SevenNet-l3i5 (machine-learned potential) run on Co1 Nb4 Rh3 in Fmm2 (remark: doubtful: the cell and its end members may not have kept one structure) finished: energy relative to the composition-weighted average of NbRh and NbCo in their Pmma forms = 21.40 meV per atom
SevenNet-l3i5 (machine-learned potential) run on Co1 Nb2 Rh1 in C2/m (remark: doubtful: the cell and its end members may not have kept one structure) finished: energy relative to the composition-weighted average of NbRh and NbCo in their Pmma forms = 29.71 meV per atom